Computed values

formula; symmetry; system; method; result
tetragonal BeSeO4; I-4, no. 82; temperature: 300; HSE; lattice thermal conductivity along the c axis at 300 K (BTE, HSE06) 11.93 W/(m·K)
cubic ordered Ba1.875Sr0.125BiAlO6; F-43m, no. 216; -; r²SCAN; mean atomic volume 13.4 Å³ per atom